Calculated properties

Task: estimate the r²SCAN result for LaFeGa<sub>4</sub> (Pmma, orthorhombic).
Answer: mean Bader charge (La) 1.37 e, mean Bader charge (Fe) -0.34 e and mean Bader charge (Ga) -0.26 e

Q: What does r²SCAN give for Ta4FeCu (P4/mcc)?
A: The nearest neighbours (Cu–Cu) is 2.43 Å, the nearest neighbours (Fe–Fe) is 2.43 Å and the nearest neighbours (Ta–Fe) is 2.61 Å.

Task: estimate the r²SCAN result for Li3Pt2Si (I41/amd).
Answer: states at the Fermi level 0.25 per eV per atom

Task: estimate the r²SCAN+rVV10 result for Sr<sub>2</sub>MgAsP (Cmc2<sub>1</sub>, orthorhombic).
Answer: formation energy -1.25 eV per atom

Q: What does r²SCAN give for the 119Sn Mössbauer spectrum of Sc3Cu4Sn2 (P-62m)?
A: The isomer shift against CaSnO3 or SnO2 (Sn) is 1.79 mm/s, the quadrupole splitting (Sn) is 1.11 mm/s, the field gradient Vzz (Sn) is -13.4 ×10²¹ V/m² and the field gradient's asymmetry (Sn) is 0.00.

Task: estimate the r²SCAN+rVV10 shifted to the HSE06 gap result for GaTeSe<sub>2</sub> (P1, triclinic).
Answer: calculated onset above band gap 0.26 eV, onset of direct absorption at 10 per μm 2.54 eV, direct absorption at 589 nm 5.9 per μm and efficiency of an ideal solar cell 0.5 μm thick by direct absorption 23.5 %

Task: estimate the r²SCAN result for MnNiRhPt (Pmmm, orthorhombic) (remark: metallic, and in good metals electrons carry most of the heat).
Answer: bulk over shear modulus 2.07, longitudinal sound speed 5.10 km/s, transverse sound speed 2.76 km/s, mean sound speed 3.08 km/s, Debye temperature 386 K and minimum lattice thermal conductivity 1.0 W/(m K)

Task: estimate the r²SCAN+U result for TlCr(SO<sub>4</sub>)<sub>2</sub> (P-3, trigonal).
Answer: magnetisation 0.21 T

Task: estimate the r²SCAN result for Bi<sub>2</sub>Cu<sub>5</sub>B<sub>4</sub>O<sub>14</sub> (P-1, triclinic).
Answer: elastic constant (C44) 66.0 GPa, elastic constant (C55) 24.5 GPa, elastic constant (C66) 29.1 GPa, elastic constant (C14) 1.2 GPa, elastic constant (C15) -5.8 GPa and elastic constant (C16) -6.8 GPa

Task: estimate the r²SCAN result for Zr<sub>2</sub>(PO<sub>4</sub>)<sub>2</sub>(SO<sub>4</sub>) (Pc, monoclinic).
Answer: mean Bader basin volume (Zr) 10.1 Å³, mean Bader basin volume (P) 2.8 Å³, mean Bader basin volume (S) 3.4 Å³ and mean Bader basin volume (O) 17.3 Å³

Q: What does r²SCAN give for YCu<sub>3</sub>P<sub>2</sub> (C2/m, monoclinic)?
A: The mean Bader charge (Y) is 1.81 e, the mean Bader charge (Cu) is 0.14 e and the mean Bader charge (P) is -1.11 e.

Task: estimate the r²SCAN+rVV10 result for CuS<sub>2</sub>O<sub>6</sub>F<sub>2</sub> (P-1, triclinic).
Answer: elastic constant (C11) 85.6 GPa, elastic constant (C12) 6.9 GPa, elastic constant (C13) 15.5 GPa, elastic constant (C22) 47.4 GPa, elastic constant (C23) 12.9 GPa and elastic constant (C33) 30.6 GPa